Calculated properties

AcUZrS6 (P-31c) | r²SCAN+rVV10 | energy of formation -1.87 eV/atom
C20H28N4NiO14 (P-1, triclinic) | r²SCAN+rVV10 | energy of formation -0.58 eV/atom
C6H8F12N4Ta2 (P21/c, monoclinic) | r²SCAN+rVV10 | energy of formation -1.58 eV/atom
La2Cu4Ge3As (P4mm, tetragonal) | r2SCAN | energy of formation -0.64 eV/atom
Sr3In3Sn (C2/m, monoclinic) | r2SCAN | energy of formation -0.58 eV/atom
SrIn4 (I4/mmm, tetragonal) | r2SCAN | energy of formation -0.41 eV/atom
BaMgRuP (P4/nmm) | r²SCAN+rVV10 | energy of formation -0.66 eV/atom
Zr3TiAs2 (Immm, orthorhombic) | r2SCAN | energy of formation -1.05 eV/atom